Simulation summary

Within r2SCAN+rVV10, the etch step (*Ge)(*GeH)(*Si)SiH + HCl(g) → (*Ge)(*Si)SiHCl + *GeH2 (HCl breaking the Si-Ge dimer bond) on Si0.5Ge0.5(100)(2×1) with one H per dimer atom (site with one Si atom initially bonded to one H (1.49 Å), one Si (2.36 Å) and two Ge (2.40, 2.45 Å), 1.22 nm² surface cell) (remark: one random arrangement of the alloy) is found to have a zero-point correction to the adsorption energy before reaction of 0.03 eV and a zero-point correction to the reaction energy (from the separated reactants to the product) of 0.06 eV.

Within r2SCAN+rVV10, the reaction N-SiH2(NEt2)* + N → N-SiH2(NEtCHMe)* + NH (hydrogen abstraction by a radical; following N-H* + SiH2(NEt2)2 → N-SiH2(NEt2)* + HNEt2; the grafted Si is bonded to one NH of the surface) on β-Si3N4(0001) with respective NH2 and NH surface densities of 6.0 and 6.0 nm⁻² (1.50 nm² supercell) (remark: no other adsorption site was searched) is found to have a zero-point correction to the adsorption energy before reaction of 0.00 eV.